Simulation summary

Formula, System, Theory, Remark, Result
In-doped Σ11 (332)[1-10] symmetric tilt grain boundary in bcc Mo, "solute at the Mo site with the most free volume, 1 atom per 0.93 nm²", DFT-r2SCAN, this method missed its lab check, segregation energy relative to a substitutional site in bulk Mo (negative = favorable segregation) -0.74 eV
In-Zn-O in the amorphous phase (In:Zn at. ratio 1:1), "Zn atom (bonded to 4 O at 1.96 to 2.06 Å), melt-quench model no. 3, without defects", HSE06 on r²SCAN geometries, such values missed their lab check; a learned potential made the glass, nuclear quadrupole coupling constant C_Q of ⁶⁷Zn 18.2 MHz
Si(111):Cl (1 Cl per top Si), "etch step (*Si)3SiCl + HF(g) → (*Si)3SiF + HCl(g) (HF replacing Cl), in-plane cell area of 1.15 nm²", rev-vdW-DF2//r²SCAN+rVV10, r2SCAN+rVV10 missed its lab check on barriers; a higher saddle may lie on the way, activation barrier relative to the adsorbed reactants 1.32 eV; TS energy relative to isolated reactants 1.19 eV; transition-state energy relative to the adsorbed products 1.50 eV
an extra Ru atom in amorphous W2C, "relaxed from the largest voids, mean over sites", PBEsol on r²SCAN geometries, the same calculation in r2SCAN missed its lab check; a learned potential made the glass; the glass settled further at some sites; single hops understate the barrier to diffusion, activation energy of the lowest-barrier elementary jump 2.02 eV; solution energy at the easiest hop's saddle against bulk Ru 2.50 eV